Calculated properties

BaSrPtSb (F-43m), (331) surface; r2SCAN+rVV10; surface energy γ 0.35 J m-2
BaMg2Pb2 (I4/mmm), (114) surface; r2SCAN; surface energy γ 0.56 J m-2
Ba2IrGa (P-3m1), (21-30)-oriented surface; r2SCAN (remark: perhaps lowered by a distortion); surface energy γ 0.47 J m-2
příbramite (copper antimony diselenide), (001)-oriented surface; PBE; surface energy γ 0.08 J m-2
Zr2ReRh (Fm-3m), (331)-oriented surface; r2SCAN+rVV10; surface energy γ 2.73 J m-2
ZnCo2O4 (Fd-3m), (211) surface, no spin; r2SCAN (remark: may be polar); surface energy γ 2.33 J m-2
MgZnO2 (P3m1), (10-10)-oriented surface; r2SCAN; surface energy γ 1.31 J m-2
CuRhSnS4 (Imma), (103)-oriented surface; r2SCAN (remark: may be polar); surface energy γ 0.72 J m-2
CaLaCuSi2 (Cmcm), (010)-oriented surface; r2SCAN; surface energy γ 0.55 J m-2
cubic ZnIn2S4 (Fd-3m), (100) surface; r2SCAN+rVV10; surface energy γ 0.69 J m-2
ThNi2Ge2 (I4/mmm), (112)-oriented surface, non-spin-polarized; r2SCAN+rVV10; surface energy γ 1.80 J m-2
TaIr (P4/mmm), (112) surface; PBE; surface energy γ 2.59 J m-2
TlTe (thallium monotelluride) (Fm-3m), (311)-oriented surface; PBE; surface energy γ 0.20 J m-2
Sr2CuNiN2 (P21/m), (001) surface; r2SCAN; surface energy γ 1.35 J m-2
TbNiGe (Pnma), (101)-oriented surface, non-spin-polarized; r2SCAN; surface energy γ 1.15 J m-2
Cs4LiSiO4 (P-1), (1-10)-oriented surface; PBE; surface energy γ 0.05 J m-2
TaO2F (tantalum dioxide fluoride) (P4/mmm), (101)-oriented surface, alternative termination; r2SCAN+rVV10 (remark: may be polar); surface energy γ 2.79 J m-2
AcTlSi (Imma), (013)-oriented surface; r2SCAN (remark: perhaps lowered by a distortion); surface energy γ 0.53 J m-2
KPt2P (P4/nmm), (001)-oriented surface; r2SCAN; surface energy γ 0.40 J m-2
ThNiSi (I41md), (110)-oriented surface, non-spin-polarized; r2SCAN+rVV10; surface energy γ 1.83 J m-2
beta-PdCu, (210)-oriented surface; PBE; surface energy γ 1.61 J m-2
CsCuNiSe2 (I-4m2), (001) surface; PBE; surface energy γ 0.22 J m-2
NbRh2 (Pnma), (100)-oriented surface; PBE; surface energy γ 2.26 J m-2
La3CuBeS6 (P63), (10-11)-oriented surface; r2SCAN; surface energy γ 0.54 J m-2